When β-PbO2 in P42/mnm (+1.5% biaxial strain in the (110) plane, other dimensions held) is calculated with SG4, the E(ε) − E(0) is 6.592 meV per atom and the half-trace of the in-plane stress tensor (compression negative) is 5.178 GPa.
When ordered In₀.₆Ga₀.₄As₀.₂Sb₀.₈ in R3m (-0.75% [0001] uniaxial strain) is calculated with PET-OMAD-S (machine-learned potential), the E(ε) − E(0) is 0.382 meV per atom and the σ_uniaxial (tensile > 0) is -0.543 GPa.
We ran MACE-MPA-0 (machine-learned potential) on LaMnSbO6 in P312 (-3% biaxial strain in the (10-10) plane, other dimensions held) and found that its E(ε) − E(0) is 23.96 meV per atom and its half-trace of the in-plane stress tensor (compression negative) is -10.07 GPa.
We ran MACE-MPA-0 (machine-learned potential) on CdSnO₃ in P2₁/m (-2.25% [010] uniaxial strain) and found that its E(ε) − E(0) is 3.696 meV per atom and its σ_uniaxial (tensile > 0) is -3.444 GPa.
When Ag₄TiTe₄ in I4̄2m (-4.5% isotropic strain within the (110) plane) is calculated with optB88-vdW, the E(ε) − E(0) is 26.36 meV per atom and the half-trace of the in-plane stress tensor (compression negative) is -3.316 GPa.
When AgInSn₂ in P4/mmm (shear strain of +2.25% between the [100] and [001] directions) is calculated with PET-OMat-S (machine-learned potential), the E(ε) − E(0) is 0.855 meV per atom and the shear component of the stress tensor is 0.482 GPa.
We ran PET-OMAD-S (machine-learned potential) on Sr₂LuWO₆ in C2/m (shear strain of +4.5% between the [100] and [010] directions) and found that its E(ε) − E(0) is 2.370 meV per atom and its shear component of the stress tensor is 1.469 GPa.
We ran DFT-r2SCAN on ordered Mg₀.₅Hg₀.₅Se₀.₇₅Te₀.₂₅ in R3m (+1% isotropic strain within the (112̄0) plane) and found that its E(ε) − E(0) is 1.331 meV per atom and its half-trace of the in-plane stress tensor (compression negative) is 0.720 GPa.